DFT results

Q: What does r2SCAN give for Ni₃GeS₄ [C2]?
A: The stiffness matrix element C46 is -2.6 GPa.

Q: What does r2SCAN give for YbMn2Ge2 [I4/mmm]?
A: The stiffness matrix element C11 is 139 GPa, the stiffness matrix element C12 is 18.3 GPa, the stiffness matrix element C13 is 44.2 GPa, the stiffness matrix element C33 is 155 GPa, the stiffness matrix element C44 is 47.7 GPa and the stiffness matrix element C66 is 41.3 GPa.

Task: estimate the r2SCAN result for Cu₂Ni₂Ca₃As₄ [P3̄m1].
Answer: E_f -0.81 eV atom⁻¹

Task: estimate the r2SCAN result for Sr2ZnGe3 [P63/mmc].
Answer: ⟨V_Bader⟩(Sr) 19.9 Å3, ⟨V_Bader⟩(Zn) 19.7 Å3 and ⟨V_Bader⟩(Ge) 29.8 Å3

Q: What does r2SCAN give for Sc3ZnAl3Ge2 [P-62m]?
A: The G-modulus is 61.6 GPa, the tensile modulus is 152 GPa, the negative ratio of transverse to axial strain is 0.24, the crystal density is 4.48 g cm⁻³, the K is 96.3 GPa and the universal anisotropy index (5G_V/GR + KV/KR − 6) is 0.07.

Q: What does r2SCAN give for Mg₅SeS₄ [I4/mmm]?
A: The bulk modulus K is 76 GPa.

Q: What does r2SCAN give for MnMoW₂B₄ [Pmm2]?
A: The B 2p orbital occupancy per atom is 2.6 and the mean energy of the filled boron 2p states measured from the Fermi level is -5.73 eV.

Q: What does r2SCAN+rVV10 give for C22H17N [C2]?
A: The B/G is 3.59, the longitudinal sound velocity is 3.54 km s⁻¹, the transverse speed of sound is 1.60 km s⁻¹, the average elastic wave velocity vm is 1.80 km s⁻¹, the T_Debye is 255 K and the κ_min is 0.85 W/mK.

Task: estimate the r2SCAN+rVV10 result for Y₈Ge₃TeSe₄ [R3̄m].
Answer: N(EF) with SOC 0.22 per eV per atom

Task: estimate the r2SCAN result for B2 IrZr.
Answer: R(450 nm) 38 %, R(550 nm) 29 %, R(633 nm) 54 % and R(650 nm) 60 %

Q: What does r2SCAN give for Fe₂V₄Zr₃ [P1̄]?
A: The stiffness matrix element C11 is 188 GPa, the stiffness matrix element C12 is 88.8 GPa, the stiffness matrix element C13 is 81.0 GPa, the stiffness matrix element C22 is 190 GPa, the stiffness matrix element C23 is 79.4 GPa and the stiffness matrix element C33 is 206 GPa.

Q: What does r2SCAN+rVV10 give for C₈H₉NO₆ [P1̄]?
A: The ⟨V_Bader⟩(C) is 8.0 Å3, the ⟨V_Bader⟩(H) is 4.0 Å3, the ⟨V_Bader⟩(O) is 16.2 Å3 and the ⟨V_Bader⟩(N) is 13.8 Å3.

Q: What does r2SCAN give for Zn₄AgHf [P4/mmm]?
A: The G-modulus is 48.2 GPa, the tensile modulus is 126 GPa, the negative ratio of transverse to axial strain is 0.31, the crystal density is 9.68 g cm⁻³, the K is 109 GPa and the universal anisotropy index (5G_V/GR + KV/KR − 6) is 1.7.

Task: estimate the r2SCAN result for TaTi₂YO₈ [C2/m].
Answer: G-modulus 83.2 GPa, tensile modulus 210 GPa, negative ratio of transverse to axial strain 0.26, crystal density 5.73 g cm⁻³, K 133 GPa and universal anisotropy index (5G_V/GR + KV/KR − 6) 2.1

Q: What does r2SCAN give for RuMnRbAs₂ [I4̄m2]?
A: The real dielectric function ε1(633 nm) is 1.6 and the imaginary part of the dielectric constant at a wavelength of 633 nm is 10.

Task: estimate the r2SCAN result for Al₂Au₂Ba [I4/mmm].
Answer: Ba 5p orbital occupancy per atom 6.0, mean energy of the filled barium 5p states measured from the Fermi level -13.51 eV, Au 5d orbital occupancy per atom 9.7, mean energy of the filled gold 5d states measured from the Fermi level -5.10 eV, Al 3p orbital occupancy per atom 2.5 and mean energy of the filled aluminum 3p states measured from the Fermi level -2.79 eV

Task: estimate the r2SCAN result for gehlenite (Al₂Ca₂SiO₇).
Answer: Vzz(Ca) -3.74 ×10²¹ V/m², calcium electric field gradient (EFG) asymmetry parameter 0.15, Ca NQCC (absolute value) 3.69 MHz, highest-frequency Ca NQR line 0.790 MHz, Vzz(Al) -2.79 ×10²¹ V/m² and aluminum electric field gradient (EFG) asymmetry parameter 0.38

Task: estimate the r2SCAN+rVV10 result for Cd₂SbAt [I4̄2d].
Answer: shortest Cd–Sb bond length 2.73 Å and shortest Cd–At bond length 3.14 Å

Q: What does r2SCAN give for Cu₃PO₄ [P3̄m1]?
A: The ab-plane hole mass is 2.5 m0 and the c-axis hole effective mass is 40 m0.

Task: estimate the r2SCAN+rVV10 result for Sr₄Sb₂O [P2₁/m].
Answer: theoretical direct band gap with SOC 0.85 eV

Q: What does r2SCAN+U+rVV10 give for Fe₂NiI₈ [C2/m]?
A: The magnetic moment per atom is 0.00 μB per atom.

Q: What does r2SCAN give for CoCrBaP₂ [I4̄m2]?
A: The Ba-5d N(EF) per eV per Ba atom is 0.11, the Cr-3d N(EF) per eV per Cr atom is 0.46, the Co-3d N(EF) per eV per Co atom is 0.98 and the P-3p N(EF) per eV per P atom is 0.18.

Q: What does r2SCAN give for KBaIrH6 [F-43m]?
A: The average Bader charge of K is 0.81 e, the average Bader charge of Ba is 1.52 e, the average Bader charge of Ir is 0.06 e and the average Bader charge of H is -0.40 e.

Task: estimate the r2SCAN result for Sn₄Y₁₀C₃ [I4/mmm].
Answer: Y-4d N(EF) per eV per Y atom 0.56, Sn-5s N(EF) per eV per Sn atom 0.004, Sn-5p N(EF) per eV per Sn atom 0.069 and C-2p N(EF) per eV per C atom 0.044